First-principles data

formula, symmetry, case, functional, mean electron effective mass [m_e], expt.
BaK3Se2I, P4/mmm, -, LDA, 0.31, -
MgSiAs2O8, Amm2, "+2% uniaxial strain along [010], other dimensions held", PBEsol, 0.39, -
ordered GaP0.25As0.75, I-42m, -1.5% biaxial strain in the (001) plane, PBE, 0.04, "GaP0.25As0.75 (alloy, F-43m): electron mass = 0.15 m_e (5.7e+18 carriers per cm³, 300 K, n-type, reflectivity and Faraday rotation)"
Mg3GeO4, Cm, -, rev-vdW-DF2, 0.46, -